First-principles data

D023-ZrGa₃, (116)-oriented surface
functional: r2SCAN+rVV10
work function φ: 4.31 eV

S2 Sc3 Se2 (C2/m)
functional: r2SCAN
300 K resistivity of 8-nm-wide square nanowires calculated with the r²SCAN functional: 45.1 μΩ cm

Mo2 Re1 V1 (Immm)
functional: r2SCAN
formation enthalpy: -0.18 eV atom⁻¹

B3 MgS
functional: a fit to the RPA's screening (on r2SCAN's bands)
range-separation parameter μ: 1.19 Å⁻¹

N1 O3 Zr8 (P2/m), (221̄)-oriented surface
functional: r2SCAN
work function φ: 3.11 eV

Mg1 Ni1 P1 (Pnma)
functional: r2SCAN
net spin moment: 0.00 Bohr magnetons per atom

Ca1 Rh2 Si1 (Pnma), (011)-oriented surface
functional: r2SCAN
work function φ: 2.76 eV

Pt3 Se8 Ta2 (Pbam), (010)-oriented surface
functional: r2SCAN
E_surf: 0.22 J m⁻²